Rb2VO3F [No. 8]; DFT-r2SCAN; net magnetic moment μ 0.00 Bohr magnetons per atom
LiMgSn [No. 194]; r²SCAN+rVV10; net magnetic moment μ 0.00 Bohr magnetons per atom
LiHg2 [No. 191]; DFT-r2SCAN; net magnetic moment μ 0.00 Bohr magnetons per atom
Mg2HfC2 [P-3m1]; r²SCAN+rVV10; net magnetic moment μ 0.00 Bohr magnetons per atom
Na2Pb2O3 [I213]; DFT-r2SCAN; net magnetic moment μ 0.00 Bohr magnetons per atom
Zn3F7 [No. 65]; DFT-PBEsol; net magnetic moment μ 0.00 Bohr magnetons per atom
YbBC [No. 187]; r²SCAN+rVV10; net magnetic moment μ 0.00 Bohr magnetons per atom
HfClF3 [No. 11]; rev-vdW-DF2; net magnetic moment μ 0.00 Bohr magnetons per atom
Ce3TiBi5 [No. 193]; r²SCAN+rVV10 (remark: the magnetic order is undecided); net magnetic moment μ 0.12 Bohr magnetons per atom
HfVGaC [P-6m2]; DFT-PBE; net magnetic moment μ 0.00 Bohr magnetons per atom
Cs2Te2 [No. 55]; r²SCAN+rVV10; net magnetic moment μ 0.00 Bohr magnetons per atom
TaWTe4 [No. 31]; rev-vdW-DF2; net magnetic moment μ 0.00 Bohr magnetons per atom
Zr2SI2 [P-3m1]; DFT-PBE; net magnetic moment μ 0.00 Bohr magnetons per atom
Si2SbH [No. 62]; r²SCAN+D4; net magnetic moment μ 0.00 Bohr magnetons per atom
Cs3ScV2O8 [No. 164]; DFT-r2SCAN; net magnetic moment μ 0.00 Bohr magnetons per atom
MgTl3 [No. 221]; DFT-r2SCAN; net magnetic moment μ 0.00 Bohr magnetons per atom